When the reactant complex of the gas-phase ligand exchange CoCl2 + SiH3N(CH3)2 → Co(N(CH3)2)Cl + SiH3Cl (quartet) is calculated with ωB97X-D3(BJ), the r_Si–Cl (bond formed during the reaction) is 3.36 angstrom and the Mayer bond order of the new Si–Cl bond made by the reaction is 0.06.
When the TS of the oxidative addition Mo(C6H6)(CO)2(g) + SiH2Cl2(g) → Mo(SiH2Cl)(C6H6)Cl(CO)2(g) (S = 0 pathway) is calculated with ωB97X-D3(BJ), the breaking Si–Cl bond length is 2.15 angstrom, the Mayer bond index of the breaking Si···Cl bond is 0.85, the r(Mo–Si) for the bond being formed is 2.83 angstrom, the forming-bond Mo-Si Mayer BO is 0.32, the r(Mo–Cl) for the bond being formed is 2.52 angstrom and the forming-bond Mo-Cl Mayer BO is 0.48.
We ran ωB97X-V on the transition state of the gas-phase ligand exchange RuCl4 + Si2H6 → RuHCl3 + SiH3SiH2Cl (singlet path) and found that its r(Si–Cl) for the bond being formed is 2.44 angstrom and its forming-bond Si-Cl Mayer BO is 0.51.